With r2SCAN+rVV10, we obtain for Bi1 Br8 Na1 Sn2 (space group P2/m, monoclinic) a nearest neighbours (Bi–Br) of 2.86 Å, a nearest neighbours (Sn–Br) of 2.86 Å and a nearest neighbours (Na–Br) of 2.91 Å.
Calculations on Rb1 Sb1 (space group P2_12_12_1, orthorhombic) with r2SCAN+rVV10 yield a distance to the next valence band of 0.00 eV.
With DFT (r2SCAN), we obtain for Ti3NTe (space group Cmcm) an electrons per atom (filled shells, Ti 3d) of 2.9, a band centre from the Fermi level (filled shells, Ti 3d) of -2.10 eV, an electrons per atom (filled shells, N 2p) of 4.2, a band centre from the Fermi level (filled shells, N 2p) of -5.32 eV, an electrons per atom (filled shells, Te 5s) of 1.6 and a band centre from the Fermi level (filled shells, Te 5s) of -13.37 eV.
Calculations on F5 O1 V2 (space group P1, triclinic) with r2SCAN+U shifted to the HSE06 gap yield an onset of direct absorption at 1 per μm of 3.11 eV, a calculated onset above band gap of 0.27 eV, an onset of direct absorption at 10 per μm of 3.36 eV, a direct absorption at 589 nm of 0.00 per μm and an efficiency of an ideal solar cell 0.5 μm thick by direct absorption of 3.5 %.
Calculations on Cr1 Mo2 (space group Cmcm, orthorhombic) with DFT (r2SCAN) yield a volume of 14 Å³/atom.
With DFT (r2SCAN), we obtain for Ce2Ir3Be (space group R-3m) a states at the Fermi level per eV per atom of its element (Ce 5d) of 0.34, a states at the Fermi level per eV per atom of its element (Ce 4f) of 1.54 and a states at the Fermi level per eV per atom of its element (Ir 5d) of 0.18.
Calculations on O24 P6 V3 W1 (space group P1, triclinic) with r2SCAN+U yield a nearest neighbours (P–O) of 1.50 Å, a nearest neighbours (V–O) of 1.84 Å and a nearest neighbours (W–O) of 1.88 Å.
With DFT (r2SCAN), we obtain for As1 Ca5 Si2 (space group I4/mcm, tetragonal) an elastic constant (C11) of 103 GPa, an elastic constant (C12) of 20.6 GPa, an elastic constant (C13) of 24.7 GPa, an elastic constant (C33) of 66.4 GPa, an elastic constant (C44) of 32.9 GPa and an elastic constant (C66) of 41.8 GPa.
With DFT (r2SCAN), we obtain for Ca3 P2 Pd1 (space group Pnma, orthorhombic) an energy above hull of 11 meV/atom, a cohesive energy of 4.05 eV/atom and a density of 3.53 g/cm³.
Calculations on Cu2 Ni1 Y2 (space group C2/m, monoclinic) with DFT (r2SCAN) yield an elastic constant (C44) of 36.0 GPa, an elastic constant (C55) of 23.7 GPa, an elastic constant (C66) of 25.2 GPa, an elastic constant (C15) of 21.7 GPa, an elastic constant (C25) of 13.4 GPa and an elastic constant (C35) of 10.2 GPa.
With DFT (r2SCAN), we obtain for Ca3Al2Ge4 (space group C2/m) an electrons per atom (filled shells, Al 3p) of 2.1, a band centre from the Fermi level (filled shells, Al 3p) of -4.81 eV, an electrons per atom (filled shells, Ge 4s) of 1.5, a band centre from the Fermi level (filled shells, Ge 4s) of -8.80 eV, an electrons per atom (filled shells, Ge 4p) of 3.5 and a band centre from the Fermi level (filled shells, Ge 4p) of -2.90 eV.
Calculations on Hf4SiN2 (space group Cmcm) with DFT (r2SCAN) yield a permittivity at 633 nm (ε1) of 0.65 and a permittivity at 633 nm (ε2) of 19.